Simulation summary

- dissociation of InH2(NiPr2) into InH(NiPr2) and H in the gas phase: ωB97M-V//ωB97X-D3(BJ) (remark: not checked against measurements) energy required to break the bond at T = 0 K 3.07 eV
- gas-phase dissociation TeH(vinyl) → TeH + C2H3: ωB97M-V//ωB97X-D3(BJ) (remark: not checked against measurements) energy required to break the bond at T = 0 K 2.55 eV
- dissociation of TiCl(OH)2 into Ti(OH)2 and Cl in the gas phase: CCSD(T)//ωB97X-D3(BJ) (remark: not checked against measurements) energy required to break the bond at T = 0 K 4.93 eV
- MoO(OH)2 → MoO(OH) + OH (gas phase): CCSD(T)//ωB97X-D3(BJ) (remark: not checked against measurements; some of this molecule's thresholds have a large triples correction; a ground state's spin is unsure) energy required to break the bond at T = 0 K 4.36 eV
- dissociation of NbOBr into NbBr and O in the gas phase: r2SCAN-D4//ωB97X-D3(BJ) (remark: not checked against measurements) energy required to break the bond at T = 0 K 7.53 eV
- the gas-phase dissociation IrClBr2 → IrBr2 + Cl: B2GP-PLYP-D3(BJ)//ωB97X-D3(BJ) (remark: not checked against measurements) energy required to break the bond at T = 0 K 2.62 eV
- dissociation of SiI2 into SiI and I in the gas phase: B2GP-PLYP-D3(BJ)//ωB97X-D3(BJ) (remark: not checked against measurements) energy required to break the bond at T = 0 K 2.84 eV
- dissociation of MoO2Cl2(OH2) into MoO2Cl(OH2) and Cl in the gas phase: r2SCAN-D4//ωB97X-D3(BJ) (remark: not checked against measurements) energy required to break the bond at T = 0 K 3.77 eV